Crystal; Space group; Method; Result
Rb2Ca2UO6; C2/m; r²SCAN; "conduction-band density-of-states effective mass 47 m_0; electron effective density of states (Nc) at 300 K 8e+21 cm⁻³; gap to the next-higher conduction band 0.72 eV; hole effective mass m_h* 4.9 m_0; density of states effective mass of holes 7.1 m_0; effective DOS N_v (T = 300 K) 4.8e+20 cm⁻³"
AuF2; Immm; r²SCAN+rVV10; "conduction-band density-of-states effective mass 5.0 m_0; electron effective density of states (Nc) at 300 K 2.8e+20 cm⁻³; ΔE to next CB (same spin) 2.67 eV; hole effective mass m_h* 4.3 m_0; density of states effective mass of holes 8.6 m_0; effective DOS N_v (T = 300 K) 6.4e+20 cm⁻³"